ordered Al$_{0.5}$Ga$_{0.5}$N (Pca2$_1$) by PBE => length of lattice vector a 5.492 Å, cell length b 6.344 Å, c 5.137 Å, theoretical density 4.628 g cm⁻³, nearest-neighbor distance averaged over all atoms 1.915 Å, minimum nearest-neighbour distance 1.897 Å
AlGaO$_3$ (R$\bar{3}$), $\mathrm{Si_{Ga}}$, 12.5% Si doping by PBEsol => length of lattice vector a 4.896 Å, c 13.26 Å, average distance from the dopant site to its 6 nearest neighbors 1.852 Å, ΔV$_{atom}$/V$_{atom}$ 0.341 %
rock-salt titanium mononitride (Fm$\bar{3}$m), $\mathrm{S_{N}}$, site fraction 1/16 by PBEsol => length of lattice vector a 4.258 Å, average distance from the dopant site to its 6 nearest neighbors 2.313 Å, ΔV$_{atom}$/V$_{atom}$ 3.746 %
delafossite AgCrO2 (R-3m), Pb substituting for Ag, 1 in 7 by PBE (remark: not the ground state) => length of lattice vector a 3.008 Å, c 19.24 Å, average distance from the dopant site to its 2 nearest neighbors 2.335 Å, ΔV$_{atom}$/V$_{atom}$ 2.080 %
K$_2$WO$_4$ (potassium wolframate) (P$\bar{1}$) by PBEsol => length of lattice vector a 6.108 Å, cell length b 6.885 Å, c 7.530 Å
2H-MoS2 (P63/mmc), Re substituting for Mo, 1 in 8 by PBE+D3(BJ) => length of lattice vector a 3.141 Å, c 12.01 Å, average distance from the dopant site to its 6 nearest neighbors 2.389 Å, ΔV$_{atom}$/V$_{atom}$ -0.890 %
ordered Ge$_{0.5}$Si$_{0.5}$C (R3m) by PBEsol => length of lattice vector a 3.155 Å, c 15.46 Å
Sc3Al2N5 (R-3m), Hf substituting for Sc (site 1 of 2), 11.1% Hf by PBE => length of lattice vector a 3.085 Å, c 37.56 Å, average distance from the dopant site to its 6 nearest neighbors 2.201 Å, ΔV$_{atom}$/V$_{atom}$ 0.132 %
ScGa$_2$N$_3$ (P6$_3$mc), $\mathrm{Cd_{Ga}}$ (site 1 of 2), 6.25% Cd doping by PBE => length of lattice vector a 3.329 Å, c 16.13 Å, average distance from the dopant site to its 4 nearest neighbors 2.210 Å, ΔV$_{atom}$/V$_{atom}$ 1.466 %
InAlSbAs (P3m1), Te substituting for As, 25% Te by r2SCAN => length of lattice vector a 4.397 Å, c 7.162 Å, average distance from the dopant site to its 4 nearest neighbors 2.900 Å, ΔV$_{atom}$/V$_{atom}$ 4.302 %
ordered Si$_{0.5}$Ge$_{0.5}$O$_2$ (I4$_1$md) by PBEsol => length of lattice vector a 6.096 Å, c 5.576 Å, theoretical density 5.280 g cm⁻³, nearest-neighbor distance averaged over all atoms 1.791 Å, average distance between Si and its 6 nearest neighbours 1.805 Å
zinc-blende ZnS (F$\bar{4}$3m) by PBE => length of lattice vector a 5.448 Å [experiment: a = 5.41 Å (cubic, 300 K)]
ordered Hg$_{0.5}$Zn$_{0.5}$Te (R3m) by LDA => length of lattice vector a 4.403 Å, c 21.64 Å, theoretical density 7.147 g cm⁻³, nearest-neighbor distance averaged over all atoms 2.654 Å, minimum nearest-neighbour distance 2.600 Å
WAlN2 (P3m1) by PBE => length of lattice vector a 2.999 Å, c 5.805 Å, theoretical density 8.774 g cm⁻³, nearest-neighbor distance averaged over all atoms 1.910 Å, minimum nearest-neighbour distance 1.855 Å
MgZnSe2 (P63mc) by PBE => length of lattice vector a 4.144 Å, c 13.56 Å, theoretical density 4.079 g cm⁻³, nearest-neighbor distance averaged over all atoms 2.510 Å, minimum nearest-neighbour distance 2.481 Å
wollastonite (monocalcium silicate) (P$\bar{1}$), $\mathrm{Ga_{Si}}$ (site 2 of 3), site fraction 1/6 by PBEsol => length of lattice vector a 7.143 Å, cell length b 7.389 Å, c 7.982 Å, average distance from the dopant site to its 4 nearest neighbors 1.820 Å, ΔV$_{atom}$/V$_{atom}$ 2.521 %